Calculated properties

When an O atom (bonded to 3 In and 1 Zn; 2.69 Å from the defect) at an O vacancy holding one H (charge +1; as H on metal; the missing O was bonded to 2 In and 2 Zn; nearest metals Zn at 1.8 Å, Zn at 2.0 Å, In at 2.1 Å, In at 3.0 Å and In at 3.7 Å) in a-InZnO (In:Zn = 2:1) is calculated with r2SCAN (remark: not checked against measurements; a learned potential made the glass; includes a lasting rearrangement of the glass; without the cell's charged background, about 0.2 eV higher per unit of positive charge; with the core hole its sign may differ), the O 1s binding energy shift without final-state effects, relative to the O average in the defect-free film is 0.80 eV and the O 1s binding energy shift in the initial-state approximation, relative to the same atom without the defect is 0.45 eV.